First-principles data

inverse perovskite Sr₃SbN, Hᵢ defect
functional: the study of a defect (r2SCAN+rVV10, against HSE06's band edges)
ΔHf of the defect at EF = E_VBM + Eg/2 in its most favorable growth limit: 0.10 eV

ordered Hg₀.₅Zn₀.₅SiAs₂ (I4̄, tetragonal), Hᵢ defect
functional: the study of a defect (r2SCAN+rVV10, against HSE06's band edges)
ΔHf of the defect at EF = E_VBM + Eg/2 in its most favorable growth limit: 1.71 eV

CdBeSiS₄ (I4̄, tetragonal), Li_Be defect
functional: the study of a defect (r2SCAN+rVV10, against HSE06's band edges, with one trapped carrier's self-interaction removed)
ΔHf of the defect at EF = E_VBM + Eg/2 in its most favorable growth limit: 0.28 eV

Cs4Te3Se (P2/m), interstitial H
functional: the study of a defect (r2SCAN+rVV10, against HSE06's band edges)
ΔHf of the defect at EF = E_VBM + Eg/2 in its most favorable growth limit: 0.48 eV
defect formation energy of interstitial hydrogen in the +1 charge state for EF at the top of the valence band: 1.02 eV

Zn₂InPN₄ (Pmn2₁, orthorhombic), Li_Zn defect
functional: the study of a defect (r2SCAN, against HSE06's band edges, with one trapped carrier's self-interaction removed)
ΔHf of the defect at EF = E_VBM + Eg/2 in its most favorable growth limit: 0.97 eV

wolframite-type GaTaO₄ (P2/c, monoclinic), Neᵢ defect
functional: the study of a defect (r2SCAN, against HSE06's band edges)
ΔHf of the defect at EF = E_VBM + Eg/2 in its most favorable growth limit: 3.83 eV
energy to form the interstitial from its elemental reservoir at a mid-gap Fermi level: 3.83 eV

ordered Cd₀.₅Zn₀.₅S (Pna2₁, orthorhombic), Li_Zn defect
functional: the study of a defect (r2SCAN, against HSE06's band edges, with one trapped carrier's self-interaction removed)
ΔHf of the defect at EF = E_VBM + Eg/2 in its most favorable growth limit: 0.18 eV

SrTi3O7 (Cm), interstitial H
functional: the study of a defect (r2SCAN, against HSE06's band edges, with one trapped carrier's self-interaction removed)
ΔHf of the defect at EF = E_VBM + Eg/2 in its most favorable growth limit: -0.61 eV

In₂AlAs₃ (Cmc2₁, orthorhombic), Hᵢ defect
functional: the study of a defect (r2SCAN+rVV10, against HSE06's band edges)
ΔHf of the defect at EF = E_VBM + Eg/2 in its most favorable growth limit: 1.86 eV

BeGaAlSbAsTe (P3m1, trigonal), Hᵢ defect
functional: the study of a defect (r2SCAN+rVV10, against HSE06's band edges)
ΔHf of the defect at EF = E_VBM + Eg/2 in its most favorable growth limit: 1.01 eV

PbCd₉Be₁₀Te₂₀ (I4̄, tetragonal), Hᵢ defect
functional: the study of a defect (r2SCAN+rVV10, against HSE06's band edges)
ΔHf of the defect at EF = E_VBM + Eg/2 in its most favorable growth limit: 1.45 eV

Ga₇BN₈ (Cm, monoclinic), Fe_Ga defect
functional: the study of a defect (r2SCAN, against HSE06's band edges)
ΔHf of the defect at EF = E_VBM + Eg/2 in its most favorable growth limit: 1.36 eV

half-Heusler ScRhTe, Hᵢ defect
functional: the study of a defect (r2SCAN, against HSE06's band edges)
ΔHf of the defect at EF = E_VBM + Eg/2 in its most favorable growth limit: 1.76 eV

Li2NbPN4 (Pc), C on N's site
functional: the study of a defect (r2SCAN, against HSE06's band edges)
ΔHf of the defect at EF = E_VBM + Eg/2 in its most favorable growth limit: 3.71 eV

AgPS3 (C2/m), Si on P's site
functional: the study of a defect (r2SCAN+rVV10, against HSE06's band edges)
ΔHf of the defect at EF = E_VBM + Eg/2 in its most favorable growth limit: 0.30 eV

ZnAl₂GeAs₄ (I4̄, tetragonal), Hᵢ defect
functional: the study of a defect (r2SCAN+rVV10, against HSE06's band edges)
ΔHf of the defect at EF = E_VBM + Eg/2 in its most favorable growth limit: 1.71 eV

SmAlO₃ (Pnma, orthorhombic), Liᵢ defect
functional: the study of a defect (r2SCAN, against HSE06's band edges, with one trapped carrier's self-interaction removed)
ΔHf of the defect at EF = E_VBM + Eg/2 in its most favorable growth limit: 1.84 eV
lithium interstitial defect formation energy relative to the pure element, with the Fermi level at midgap: 1.48 eV

HgGaGeI (Pmma, orthorhombic), Hᵢ defect
functional: the study of a defect (r2SCAN+rVV10, against HSE06's band edges)
ΔHf of the defect at EF = E_VBM + Eg/2 in its most favorable growth limit: 0.39 eV

CuMg₄Zn₁₂Be₂AlTe₂₀ (P1, triclinic), Li_Zn defect
functional: the study of a defect (r2SCAN, against HSE06's band edges)
ΔHf of the defect at EF = E_VBM + Eg/2 in its most favorable growth limit: -0.21 eV

ordered Cd₀.₅Zn₀.₅Te (I4̄2d, tetragonal), Hᵢ defect
functional: the study of a defect (r2SCAN, against HSE06's band edges)
ΔHf of the defect at EF = E_VBM + Eg/2 in its most favorable growth limit: 2.00 eV

3C-SiC, Hᵢ defect
functional: the study of a defect (r2SCAN, against HSE06's band edges)
ΔHf of the defect at EF = E_VBM + Eg/2 in its most favorable growth limit: 2.40 eV

ordered Ga₀.₂₅Al₀.₇₅N (Pmn2₁, orthorhombic), Liᵢ defect
functional: the study of a defect (r2SCAN, against HSE06's band edges)
ΔHf of the defect at EF = E_VBM + Eg/2 in its most favorable growth limit: 1.50 eV
energy to form the interstitial from its elemental reservoir at a mid-gap Fermi level: 0.96 eV

PbGa3Te3I2 (P3m1), interstitial H
functional: the study of a defect (r2SCAN+rVV10, against HSE06's band edges)
ΔHf of the defect at EF = E_VBM + Eg/2 in its most favorable growth limit: 1.39 eV

cubic Be₃N₂, Li_Be defect
functional: the study of a defect (r2SCAN, against HSE06's band edges, with one trapped carrier's self-interaction removed)
ΔHf of the defect at EF = E_VBM + Eg/2 in its most favorable growth limit: 0.66 eV